With r²SCAN + spin-orbit coupling, we obtain for holes in barium silver niobium sulfide (BaAgNbS4) (P21/m) a (S²σ/τ)_max at T = 300 K of 11 ×10¹⁰ W/(m K² s), a (S²σ/τ)_max at T = 600 K of 26 ×10¹⁰ W/(m K² s) and a (S²σ/τ)_max at T = 900 K of 33 ×10¹⁰ W/(m K² s).